{"compound": "Si(100)-2×1 fully covered by Cl-Si-Si-Cl dimers", "system": "recoil ejection of Cl from the surface, momentum imparted along the outward normal to the topmost atom, Cl, held to the surface by 1 Cl-Si bond, 1.18 nm² surface cell at 0 K", "method": "DFT-r2SCAN", "Cl–Si distance (bond to the surface, before recoil) [Å]": 2.06, "Bader charge on the kicked Cl atom before the kick [e]": -0.73}